compound & space group & functional & calculated E$_{g}$ [eV] \\
\hline
Sc$_{2}$PtAu & Pmc2$_{1}$ & r2SCAN & 0.0 \\
CsRbAsP$_{2}$ & Fmmm & HSE06 & 1.2 \\
La$_{2}$ZnRuO$_{6}$ & R$\bar{3}$ & r2SCAN & 0.4 \\
TlUCl$_{6}$ & C2/m & HSE06 & 3.6 \\
Li$_{4}$CoMnO$_{6}$ & C2 & HSE06 & 3.0 \\
C$_{12}$H$_{10}$CoN$_{8}$ & P$\bar{1}$ & HSE06 & 2.8 \\
Cs$_{2}$AtBr$_{7}$ & I4/mmm & HSE06 & 2.2 \\
Nb$_{3}$Se$_{3}$S & P6$_{3}$/m & HSE06 & 0.0 \\